trigonal BiSiTe3 (space group #162), F_Te defect, in the growth that favours it most / r2SCAN+rVV10 with HSE06 band edges (remark: further charges may be stable) / defect formation energy at the valence band maximum (q = +1): 0.75 eV / defect formation energy at the valence band maximum (q = -1): 2.91 eV